First-principles data

KBiSTe [Cm] by AK13 (remark: doubtful: a label or description may not fit the structure that was computed) -> theoretical energy band gap 1.3 eV
SnVS₂Se₂ [P6̄m2] by rVV10 -> density ρ 4.932 g/cc, ⟨d_NN⟩ 2.620 Å, a-axis length 3.565 Å, unit-cell parameter c 11.98 Å, mean Sn-site bond distance (CN = 6) 2.750 Å
Ca2ZrTaO6 [Fm-3m] by AM05 -> theoretical energy band gap 0.0 eV
Ti2Co5NiAl4 [I4/mmm], +1.5% uniaxial strain along [001] by r²SCAN -> mean ε_trans -0.589 %